Computed values

| crystal | symmetry | case | functional | remark | result |
|---|---|---|---|---|---|
| Na1 Sb1 | P6$_{3}$/mmc | started as NiAs type | optB88-vdW | - | energy per atom referenced to the P21/c structure 436.4 meV/atom |
| Cs2 Cu1 I6 In1 | Fm-3m | - | DFT-PBE | - | atomic volume 41 A^3/atom |
| Hf1 Mo1 N2 | P-3m1 | - | DFT-PBE | doubtful | E$_{f}$ -0.8 eV per atom |
| B3 Ca3 Li1 Mg1 N6 | R-3m | +2.4% biaxial strain in the (0001) plane | DFT-HSE06 | - | calculated smallest valence-to-conduction band gap at the same k-point 3.670 eV |